Calculated properties

compound	space group	system	theory	remark	surface energy [J/m2]
CaNiZn	P-62m	(10-12) surface, no spin	DFT-r2SCAN	perhaps lowered by a distortion	0.83
Fe2Ge	P-62m, hexagonal	(11-21) facet	DFT-r2SCAN	-	1.20
Ru2TiSc	Fm-3m, cubic	(211) facet	DFT-r2SCAN	-	2.55
P4O7S	P-1, triclinic	(101) facet	r²SCAN+rVV10	-	0.14
CaZnBi2	I4/mmm	(116) surface	DFT-r2SCAN	-	0.43
Mo2SrBaO6	Fm-3m, cubic	(110) facet	DFT-r2SCAN	-	1.41
TiCdO3	Pnma, orthorhombic	(100) facet	DFT-r2SCAN	-	1.07
MnFeCo2	P4/mmm	(110) surface	DFT-r2SCAN	-	2.55
ZnHg3S4	P-43m, cubic	(100) facet	r²SCAN+rVV10	may be polar	1.56
IrIn	Pm-3m	(221) surface	DFT-r2SCAN	-	1.36
Al12SrO19	P63/mmc, hexagonal	(0001) facet	r²SCAN+rVV10	may be polar	2.04
TiW2	Fmmm	(001) surface	DFT-r2SCAN	-	2.77
SrMg2Pd	Cmcm	(010) surface	r²SCAN+rVV10	-	0.71
Hg4Se3S	P-4m2, tetragonal	(110) facet	DFT-r2SCAN	-	0.15
PuNi3-type Ir3Y	-	(11-26) facet	DFT-r2SCAN	-	2.15
Au6Rb12O	R-3, rhombohedral	(11-23) facet	r²SCAN+rVV10	perhaps lowered by a distortion	0.21
In4TiLi3	P4/mmm, tetragonal	(102) facet	DFT-r2SCAN	-	0.78
Cu2RhZr	I4/mmm, tetragonal	(112) facet	r²SCAN+rVV10	-	2.10
K3SbSe3	P213, cubic	(210) facet	r²SCAN+rVV10	-	0.34
W7Ta	P4/mmm, tetragonal	(101) facet	r²SCAN+rVV10	-	4.24
Tc2ULa2	C2/c, monoclinic	(111) facet	r²SCAN+rVV10	-	1.28
SrPd4P2	P42/mnm	(221) surface	DFT-r2SCAN	-	1.04
TiV3	Fm-3m	(110) surface	DFT-r2SCAN	-	2.20
MnK4Br6	R-3c, rhombohedral	(05-54) facet	DFT-r2SCAN	-	0.21
Sn6Mn6Zr	P6/mmm, hexagonal	(0001) facet	DFT-r2SCAN	-	0.82
InAu3	Pmmn, orthorhombic	(021) facet	DFT-r2SCAN	perhaps lowered by a distortion	0.60
Ru2MgSb	Fm-3m, cubic	(111) facet	DFT-r2SCAN	-	1.93
omega-Al7Cu2Ru	-	(103) facet	DFT-r2SCAN	-	1.49
AuYO3	Pbcm, orthorhombic	(101) facet	DFT-r2SCAN	-	1.09
Y4CBi2	I4/mmm, tetragonal	(001) facet	r²SCAN+rVV10	-	0.61
BeHgTe2	I-42d, tetragonal	(102) facet	DFT-r2SCAN	-	0.26
monoclinic FeGe	-	(100) facet	DFT-r2SCAN	-	1.22